| formula | system | theory | remark | stable defect charge at EF − EV = 0, with EV that of a-InGaZnO4 [e] | thermodynamically stable charge state for EF at the a-InGaZnO4 CBM [e] |
|---|---|---|---|---|---|
| O vacancy next to 2 substitutional N on 2 neighboring O sites, near the interface of amorphous SiO2 on amorphous InGaZnO4 | a-InGaZnO4 side of interface 1, d = 6.4 Å | HISS | one site in one model; shallow levels aren't counted; the defect moves or rebonds away from this site; a nearby site is lower; a lower state of another sort isn't counted; includes a wider rearrangement of the stack; a more oxidized form may be more stable | 6 | 0.00 |
| Ti on Al's site with added H near the interface of amorphous Al2O3 on amorphous InGaZnO4 | 1.3 Å into the amorphous Al2O3 from interface 1 | TASK | one site in one model; shallow levels aren't counted; the passivant doesn't stay bonded at the defect; its depth differs with its charge | 2 | 1 |